Calculated properties

pair of neutral B and Mo atoms in vacuum, lowest-lying state found, unrestricted orbitals / scalar-relativistic r2SCAN / ⟨S²⟩(R = 0.9 Å): 3.79 / ⟨S²⟩(R = 1 Å): 3.78 / ⟨S²⟩(R = 1.1 Å): 3.79 / ⟨S²⟩(R = 1.2 Å): 3.80 / ⟨S²⟩(R = 1.3 Å): 0.83 / ⟨S²⟩(R = 1.4 Å): 0.90
α-cristobalite SiO2(101) with 4.9 Q³ silanols/nm², N atom (in C4H13N2Si; bonded to 2 C and Si; accepting an H bond from O) of the adsorbed product of the step O-H* + SiH(NMe2)3 → O-SiH(NMe2)2* + HNMe2, surface concentration Γ = 0.61 nm⁻² / PBEsol ΔSCF on r2SCAN+rVV10 geometries (remark: its lab check passed, but had no case like this; the product may have lower forms) / binding energy E_b of the nitrogen 1s level with respect to the vacuum level of the surface without adsorbates (calibrated to one measured line): 404.62 eV
Al(N(CH3)2)Cl2 adsorbed on Al-terminated Al3Ta(110) / rev-vdW-DF2 (remark: this method missed its lab check on binding energies) / Gibbs adsorption energy within the harmonic approximation at 200 °C and 10 Pa: -1.30 eV / Gibbs adsorption energy within the harmonic approximation at 300 °C and 10 Pa: -1.01 eV / Gibbs adsorption energy within the harmonic approximation at 400 °C and 10 Pa: -0.73 eV
gaseous SnH2F2⁻, doublet, anion of: difluorodihydridotin / ωB97X-D3(BJ) / Hirshfeld charge on Sn: 0.17 e / per-atom H Hirshfeld charge: -0.14 e / per-atom F Hirshfeld charge: -0.44 e / Hirshfeld N_α − N_β for the Sn atom: 0.70 / Hirshfeld spin population per H atom: 0.05 / Hirshfeld spin population per F atom: 0.10
MoF6 adsorbed on Mo(110)-(2×1)-O with 0.5 ML O in threefold hollows, molecular adsorption, coverage 0.89 nm⁻² / rev-vdW-DF2 (remark: partly dissociated, with a bond stretched by over 18%; at best metastable, as a reacted form is lower in r2SCAN+rVV10; a bond of the surface opens) / closest bonding distance of adsorbate F to surface Mo: 2.22 Å
amorphous Si3N4 with 4.3 NH2 and 4.3 NH per nm², reaction N-H* + Hf(MeCp)2Me2 → N-Hf(MeCp)2Me* + CH4 (Hf(MeCp)2Me2 = dimethylbis(methylcyclopentadienyl)hafnium) at a full inhibitor layer of acetic acid (bound by AcOH + NH2* → C2H3O2* + NH3; 4.3 per nm²), less one molecule per cell,, 1.16 nm² cell, gas at 10 Pa / transition-state theory on optB88-vdW//r2SCAN+rVV10 (remark: not checked against measurements; crowded by its periodic images; its edge-sharing tetrahedra may be unusually reactive; one patch of a glass that a learned potential made; the slab has a lower form; with estimated vibrations) / base-10 logarithm of the per-site net rate in s⁻¹ at 150 °C, assuming no competing reactions: -11.0 / base-10 logarithm of the per-site net rate in s⁻¹ at 250 °C, assuming no competing reactions: -9.4 / base-10 logarithm of the per-site net rate in s⁻¹ at 350 °C, assuming no competing reactions: -8.3
bare rutile SnO2(110), surface O atom (bonded to 2 Sn; level with the surface's top heavy atom; one of 6 alike) / r2SCAN+rVV10 / d(O–Sn): 1.98 Å
AlH2(CH3)* → AlH(CH3)* + H* on Al/Ir-terminated IrAl(110) / harmonic transition-state theory on optB88-vdW//rev-vdW-DF2 (remark: the same calculation in rev-vdW-DF2 missed its lab check on barriers) / log10 of the reaction probability per gas-surface collision at 300 °C: 0.0
hexagonal MoC (space group #187), interstitial Ru atom (Ru_i) / r²SCAN (remark: not checked against measurements) / E_sol(Ru) vs. bulk Ru: 9.06 eV
C (space group Fd-3m), Si on C's site next to interstitial C, charge -2, Cs symmetry, local vibrational mode: the 2nd highest of 2 / r²SCAN / KE(defect C)/KE(mode): 0.60 / fraction of the mode's kinetic energy on one C atom 1.38 Å from the defect C (larger fraction of 2 such atoms): 0.22 / fractional contribution to the mode kinetic energy from the lesser contributor of 2 carbon atoms 1.38 Å from the defect's carbon: 0.14 / modal kinetic energy fraction (one C at 1.32 Å from the defect C): 0.02 / angle of the mode eigenvector to a ⟨111⟩ axis at the defect's carbon atom: 12 deg
monoclinic InGaZnO4 (space group #10), Si–vacancy defect pair (Si_Ga–V_O), ordered cation arrangement, at the O site with 2 Ga and 2 Zn nearest neighbours, mean distance 1.99 Å, net magnetization 1 μB in charge state +2 and 0 μB in charge state +1, metastable structure in charge state +2 / HSE (remark: one charge is never the lowest (negative U); the pair isn't bound at some charges; such energies were too low in their lab check) / E_em^vert (e⁻ capture, initial q = +2): 0.19 eV / E_abs for electron photoemission to the conduction band from q = +1 (vertical): 2.64 eV / vertical luminescence energy for valence-band hole capture, initial defect charge +1: 0.38 eV / vertical excitation energy from the VBM to the defect level, initial charge state +2: 2.83 eV
diamond cubic Si (space group #227), interstitial Nb atom (Nb_i), charge +1, spin 1, about C3v symmetry, nucleus: Si with 4 Si at 2.35 to 2.36 Å, 5.95 Å from the atom with the most spin, mean of 6 alike / PBEsol on HSE06 geometries (remark: sensitive to the k-mesh; the isotropic part lacks core polarization) / isotropic hyperfine constant a(²⁹Si): -3.98 MHz / anisotropic ²⁹Si hyperfine constant b (A∥ = a + 2b): -0.69 MHz
intermediate in the insertion TiBr4(g) + SiH2(g) → Ti(SiH2Br)Br3(g), multiplicity 1, old and new bonds coexisting, off-pathway / r2SCAN-D4//ωB97X-D3(BJ) (remark: not checked against measurements) / 298 K enthalpy referenced to the isolated reactants: -125.8 kJ/mol
ferroelectric Pca2_1 Hf0.5Zr0.5O2(111) film sandwiched between Ru(0001) electrodes under short-circuit conditions, 6 cation planes thick, ordered alloy, hcp Ru strained to fit the film, abrupt single-domain model, polarization counted from cubic fluorite, with W in place of all the outermost cations and 1 O added for each outermost cation at its top interface / TASK on r2SCAN+rVV10 geometries (remark: not checked against measurements) / polarisation-induced change in mean electron barrier Δφ_n (both interfaces, up state minus down state): -0.35 eV
Hf(NMe2)4 adsorbed on aminated monoclinic HfO2(001), with 3.8 bridging NH2 and 3.8 bridging OH per nm², coverage 0.95 per nm², intact / r2SCAN+rVV10 (remark: the surface is metastable, as it has a lower form; at best metastable, as a reacted form is lower in r2SCAN+rVV10) / adsorbate net charge from Bader analysis: 0.00 e / ΔE_vac on adsorption: 0.06 eV
polar orthorhombic (Pca21) Hf0.5Zr0.5O2 with Lu on 6.25% of the cation sites and compensating vacancies on 1.56% of the O sites, zero stress, single Hf15Zr15Lu2O63 SQS, homogeneous polarization switching via Pbcm, O ions crossing the cation planes / DFT-LDA (remark: not checked against measurements) / polarisation switching barrier: 150.9 meV per formula unit / energy difference between the reversed and initial states at fixed dopant positions: 2.7 meV per formula unit / ferroelectric polarization P_s along c, half of the total reversal 2P_s: 66.3 μC cm⁻²